Simulation summary

Zn6CN2Te (Pmn21), biaxially strained by +3.6% in the (100) plane, cell otherwise fixed; DFT (PBE); electron effective mass: 0.14 m_e
La3YO6 (Cm); DFT (PBEsol); electron effective mass: 1.19 m_e
ordered Hf0.5Zr0.5NBr, 2D form, uniaxial ΔL/L0 = +3% along the in-plane direction orthogonal to a shortest lattice vector; DFT (PBEsol); electron effective mass: 0.63 m_e
Cs2Zn3N2Te (P6/mmm); PBE+D3(BJ); electron effective mass: 0.21 m_e
ordered Hf0.25Ti0.75O2 (Immm), +0.75% biaxial strain parallel to (001); GLLB-SC (remark: doubtful); electron effective mass: 1.36 m_e
germanium nitride (P31c); DFT-LDA; electron effective mass: 0.27 m_e
wurtzite CdTe (P63mc), -1% biaxial strain in the (0001) plane; DFT (PBE); electron effective mass: 0.06 m_e [experimental value: unstrained CdTe (F-43m): electron mass 0.11 m_e (298 K)]
Nb2O5 (P2/m); DFT (PBE) (remark: doubtful); electron effective mass: 0.65 m_e [experimental value: Nb2O5 (phase not stated): electron mass 3 m_e (density-of-states)]
zinc sulfide (P3m1); DFT (PBE); electron effective mass: 0.17 m_e [experimental value: ZnS (phase not stated): electron mass 0.27 m_e (300 K, zincblende and wurtzite not distinguished)]
ordered Sr0.5Ca0.5HfO3 (I-42m); BLYP; electron effective mass: 0.83 m_e
ordered Ge0.5Sn2.5N4 (Pm); GLLB-SC; electron effective mass: 0.14 m_e
ZrSnGeSi3N8 (R3m), +2.4% strain applied along the [0001] axis; DFT-LDA; electron effective mass: 0.18 m_e
ordered PbS0.5Se0.25Te0.25, 2D form; DFT (PBEsol); electron effective mass: 0.15 m_e
HfZr2O6 (C2), +1.2% uniaxial strain along [100]; DFT (PBEsol); electron effective mass: 0.64 m_e
layered lithium niobite, -1.2% strain applied along the [0001] axis; DFT (PBE); electron effective mass: 1.69 m_e
LaLuO3 (C2/m), -1% uniaxial strain along [100]; DFT (PBEsol); electron effective mass: 1.19 m_e